First-principles data

Q: What does DFT-PBEsol give for Ga substituting for Zn (site 2 of 2) in Mg2Zn3O5 [Imm2] (1 in 9)?
A: The unit-cell parameter a is 3.240 Å, the unit-cell edge length b is 16.11 Å, the c is 4.582 Å, the ⟨d⟩ from the doped site to its 4 NNs is 1.892 Å and the relative variation of the volume per atom is 0.848 %.

Q: What does DFT-PBE give for the (11-20) surface of In2AlSbAs2 [P3m1] (4.4 Å film)?
A: The γ_surf is 0.33 J m-2.

Q: What does DFT-PBE give for a RuNiGeSi(0 0 1) slab [P2_1/m, No. 11] (12.9 Å thick film)?
A: The DOS within ~0.2 eV of EF is 0.359 states/eV per atom.

Task: estimate the DFT-PBEsol result for Mg4S2TeSe [Pm].
Answer: volumetric mass density 2.959 g/cm3, average nearest-neighbour interatomic distance 2.502 Å, unit-cell parameter a 6.751 Å, unit-cell edge length b 4.204 Å, c 14.55 Å and β angle of the conventional unit cell 90.04 deg

Task: estimate the DFT-PBE result for a Ti2CoAl3(1 1 0) slab [P4mm, No. 99] (8.2 Å thick film) (remark: doubtful: it includes the strain energy of another functional's geometry).
Answer: γ_surf 1.67 J m-2

Q: What does DFT-PBEsol give for a CoCu(0 0 1) slab [P2/m, No. 10] (12.1 Å thick film)?
A: The WF is 5.05 eV.

Q: What does rev-vdW-DF2 give for a two-dimensional crystal of vanadium diselenide [P-3m1, No. 164] (2L)?
A: The cleavage energy Ecl is 0.39 J m-2.

Task: estimate the PBEsol+D3(BJ) result for an ordered Ge0.5Si0.5O2(1 1 0) slab [I4_1md, No. 109] (8.6 Å thick film).
Answer: calculated lowest direct band-gap energy E_dir 2.865 eV

Q: What does DFT-PBEsol give for a neutral missing S atom (VS) (site 1 of 2) in lithium hydrosulfide [Pmc2_1, No. 26] (24-atom supercell, referenced to the pure elements)?
A: The energy of formation is 2.28 eV.

Q: What does vdW-DF-C09 give for MoSeTe [P-6m2, No. 187]?
A: The calculated width of the largest electronic gap close to EF is 0.492 eV and the calculated E_gap (HOMO-LUMO) is 0.492 eV.

Task: estimate the DFT-PBE result for a neutral Mg interstitial in LiCaMg2 [P4/mmm] (32-atom cell).
Answer: DOS within ~0.4 eV of EF 0.594 states/eV per atom

Task: estimate the DFT-r2SCAN result for Y2Pd2Pb [P4/mbm, No. 127] (remark: doubtful).
Answer: DOS within ~0.2 eV of EF 0.499 states/eV per atom

Task: estimate the PW91 result for the (001) surface of Pb2P2S7 [C2] (21.8 Å film).
Answer: ionization potential 5.70 eV

Task: estimate the TPSS result for a neutral Cu interstitial defect (Cu_i) in Sc2Ge2Te5 [P-3m1, No. 164] (36-atom supercell, referenced to the pure elements) (remark: doubtful: it includes the strain energy of another functional's geometry).
Answer: energy of formation 0.81 eV

Q: What does HSE06@PBE give for a two-dimensional crystal of cadmium chloride [R-3m, No. 166] (4L)?
A: The ionization potential is 8.92 eV.

Q: What does DFT-PBEsol give for Li2FeNiO4 [I-4m2] (remark: doubtful)?
A: The DOS within ~0.4 eV of EF is 0.530 states/eV per atom and the spin polarization around the Fermi energy is -39.95 %.